Simulation summary

r2SCAN meta-GGA run on LaAg2In2 in I4/mmm finished: plasma energy ħω_p = 5.18 eV, √⟨v_F²⟩ = 6.92 ×10⁵ m/s, ρ0 × λ = 13.3 ×10⁻¹⁶ Ω m², plasma frequency along the direction where it is lowest = 4.11 eV, ħω_p (max) = 5.63 eV, resistivity–mean free path product along the best axis = 11.4 ×10⁻¹⁶ Ω m²
r2SCAN meta-GGA run on Ta3InB2 in P63/mmc finished: plasma energy ħω_p = 3.12 eV, √⟨v_F²⟩ = 4.14 ×10⁵ m/s, ρ0 × λ = 25.2 ×10⁻¹⁶ Ω m², plasma frequency along the direction where it is lowest = 3.05 eV, ħω_p (max) = 3.16 eV, resistivity–mean free path product along the best axis = 24.6 ×10⁻¹⁶ Ω m²
r2SCAN meta-GGA run on Sr2Ca2Zn3 in R-3m finished: plasma energy ħω_p = 2.50 eV, √⟨v_F²⟩ = 3.54 ×10⁵ m/s, ρ0 × λ = 31.2 ×10⁻¹⁶ Ω m², plasma frequency along the direction where it is lowest = 2.40 eV, ħω_p (max) = 2.55 eV, resistivity–mean free path product along the best axis = 29.6 ×10⁻¹⁶ Ω m²
r2SCAN meta-GGA run on Y5Rh5Ga in Cmcm finished: plasma energy ħω_p = 2.56 eV, √⟨v_F²⟩ = 3.20 ×10⁵ m/s, ρ0 × λ = 26.3 ×10⁻¹⁶ Ω m², plasma frequency along the direction where it is lowest = 1.88 eV, ħω_p (max) = 3.22 eV, resistivity–mean free path product along the best axis = 17.4 ×10⁻¹⁶ Ω m²
r2SCAN meta-GGA run on LaIr6Si4 in P-6m2 finished: plasma energy ħω_p = 2.63 eV, √⟨v_F²⟩ = 3.70 ×10⁵ m/s, ρ0 × λ = 30.1 ×10⁻¹⁶ Ω m², plasma frequency along the direction where it is lowest = 2.33 eV, ħω_p (max) = 3.16 eV, resistivity–mean free path product along the best axis = 24.0 ×10⁻¹⁶ Ω m²
r2SCAN meta-GGA run on Y12MgCo6 in Im-3 finished: plasma energy ħω_p = 1.59 eV, √⟨v_F²⟩ = 1.50 ×10⁵ m/s, ρ0 × λ = 32.4 ×10⁻¹⁶ Ω m², current spin polarization = 17 %
r2SCAN meta-GGA run on YRhIn5 in P4/mmm finished: plasma energy ħω_p = 4.87 eV, √⟨v_F²⟩ = 8.32 ×10⁵ m/s, ρ0 × λ = 18.3 ×10⁻¹⁶ Ω m², plasma frequency along the direction where it is lowest = 4.04 eV, ħω_p (max) = 5.24 eV, resistivity–mean free path product along the best axis = 16.1 ×10⁻¹⁶ Ω m²
r2SCAN meta-GGA run on Zr2Ni2IrPtAl2 in P-4m2 finished: plasma energy ħω_p = 2.62 eV, √⟨v_F²⟩ = 3.48 ×10⁵ m/s, ρ0 × λ = 26.7 ×10⁻¹⁶ Ω m², plasma frequency along the direction where it is lowest = 1.20 eV, ħω_p (max) = 4.20 eV, resistivity–mean free path product along the best axis = 11.2 ×10⁻¹⁶ Ω m²
r²SCAN+U run on MnNpO4 in Cmmm finished: plasma energy ħω_p = 1.45 eV, √⟨v_F²⟩ = 2.57 ×10⁵ m/s, ρ0 × λ = 63.4 ×10⁻¹⁶ Ω m², plasma frequency along the direction where it is lowest = 1.06 eV, ħω_p (max) = 1.77 eV, resistivity–mean free path product along the best axis = 43.0 ×10⁻¹⁶ Ω m²
r2SCAN meta-GGA run on NiCu2Au in I-4m2 finished: plasma energy ħω_p = 6.01 eV, √⟨v_F²⟩ = 6.15 ×10⁵ m/s, ρ0 × λ = 8.65 ×10⁻¹⁶ Ω m², plasma frequency along the direction where it is lowest = 5.88 eV, ħω_p (max) = 6.24 eV, resistivity–mean free path product along the best axis = 7.64 ×10⁻¹⁶ Ω m²
r2SCAN meta-GGA run on Mg3NiGa3Ge2 in P-62m finished: plasma energy ħω_p = 4.56 eV, √⟨v_F²⟩ = 9.43 ×10⁵ m/s, ρ0 × λ = 23.2 ×10⁻¹⁶ Ω m², plasma frequency along the direction where it is lowest = 3.77 eV, ħω_p (max) = 5.82 eV, resistivity–mean free path product along the best axis = 15.0 ×10⁻¹⁶ Ω m²
r²SCAN+U run on Sr3Mn2O5Cl2 in I4/mmm finished: plasma energy ħω_p = 1.97 eV, √⟨v_F²⟩ = 3.53 ×10⁵ m/s, ρ0 × λ = 54.3 ×10⁻¹⁶ Ω m², plasma frequency along the direction where it is lowest = 0.10 eV, ħω_p (max) = 2.41 eV, resistivity–mean free path product along the best axis = 36.3 ×10⁻¹⁶ Ω m²
r2SCAN meta-GGA run on Dy2Zn17 in P63/mmc finished: plasma energy ħω_p = 4.04 eV, √⟨v_F²⟩ = 6.49 ×10⁵ m/s, ρ0 × λ = 21.1 ×10⁻¹⁶ Ω m², plasma frequency along the direction where it is lowest = 3.96 eV, ħω_p (max) = 4.19 eV, resistivity–mean free path product along the best axis = 19.9 ×10⁻¹⁶ Ω m²
r2SCAN meta-GGA run on La3ZrPd12 in P4/mmm finished: plasma energy ħω_p = 3.81 eV, √⟨v_F²⟩ = 6.71 ×10⁵ m/s, ρ0 × λ = 24.5 ×10⁻¹⁶ Ω m², plasma frequency along the direction where it is lowest = 3.79 eV, ħω_p (max) = 3.84 eV, resistivity–mean free path product along the best axis = 23.3 ×10⁻¹⁶ Ω m²
r2SCAN meta-GGA run on Zr5FeSn3 in P63/mcm finished: plasma energy ħω_p = 2.66 eV, √⟨v_F²⟩ = 3.16 ×10⁵ m/s, ρ0 × λ = 23.9 ×10⁻¹⁶ Ω m², plasma frequency along the direction where it is lowest = 1.82 eV, ħω_p (max) = 3.81 eV, resistivity–mean free path product along the best axis = 12.5 ×10⁻¹⁶ Ω m²
r2SCAN meta-GGA run on Co5Ni7 in Cmmm finished: plasma energy ħω_p = 6.31 eV, √⟨v_F²⟩ = 4.55 ×10⁵ m/s, ρ0 × λ = 7.99 ×10⁻¹⁶ Ω m², plasma frequency along the direction where it is lowest = 6.17 eV, ħω_p (max) = 6.56 eV, resistivity–mean free path product along the best axis = 6.53 ×10⁻¹⁶ Ω m²